First-principles data

crystal	symmetry	functional	remark	enthalpy of formation [eV per atom]
Co$_2$Ge$_2$Si	P$\bar{3}$m1	MS2	-	-0.19
AgIn$_2$	Fm$\bar{3}$m	rSCAN	-	-0.06
Pb2CdSe3	P-3m1	LDA	-	-0.49
Ca2ScNbO6	Fm-3m	HSE06	-	-3.17
Ag$_3$SbO$_4$	R3c	MACE-MPA-0 (machine-learned potential)	doubtful	-0.69
Rb2PdCl2FBr	Amm2	HSE06	-	-1.70
MgPb2SnS4	P2/m	HSE06	-	-0.71
W$_2$TiC$_3$	I4/mmm	r2SCAN	-	-0.28
W4Rh	I4/m	HSE06	-	0.18
NbW$_4$	I4/mmm	HSE06	doubtful: it includes the strain energy of another functional's geometry	-0.05
PtPdCuSn	I-4m2	HSE06	-	-0.55
Ag$_2$InGaSe$_4$	I$\bar{4}$	revTPSS	doubtful: it includes the strain energy of another functional's geometry	-0.35
Be$_2$Sn$_2$PAs$_3$	C2	N12	-	-0.16
Zn$_3$Te$_2$Se	Immm	HSE06	-	-0.35
NaZn$_2$GaO$_4$	I$\bar{4}$2m	r2SCAN	-	-1.81
InAl7N5As2P	Pm	HSE06	-	-0.64
Sr$_3$BaS$_4$	P4/mmm	PBEsol+D3	-	-2.39
CuGaSnTe$_4$	I$\bar{4}$	MACE-MPA-0 (machine-learned potential)	-	-0.25
BaScNi$_2$Si$_2$	P4mm	HSE06	-	-0.54
La$_3$YS$_4$	Cmmm	LDA	-	-2.32
TaIr$_3$Al$_2$	P4/mmm	LDA	-	-0.89
HfIrAgSn	I$\bar{4}$m2	PBEsol	-	-0.37
Ca$_8$AgAu$_3$	P422	N12	-	-0.36
Nb$_3$Mo$_4$	R3m	MS2	-	-0.08